PET-OMat-S (machine-learned potential) run on Ti3Co2Al3 (P-62m) finished: elastic stiffness c44 = 72.84 GPa, polycrystalline Poisson's ratio ν (Hill average) = 0.277, longitudinal acoustic velocity (polycrystalline average) = 6.719 km/s, S-wave velocity of the polycrystalline material = 3.730 km/s, ΘD (elastic) = 505.0 K
MACE-MPA-0 (machine-learned potential) run on Pt₂VTeSe₅ (Cm) finished: polycrystalline shear modulus in the Voigt-Reuss-Hill approximation = 12.52 GPa, modulus of elasticity (Hill average) = 33.54 GPa, polycrystalline Poisson's ratio ν (Hill average) = 0.340, longitudinal acoustic velocity (polycrystalline average) = 2.618 km/s, S-wave velocity of the polycrystalline material = 1.289 km/s, ΘD (elastic) = 150.2 K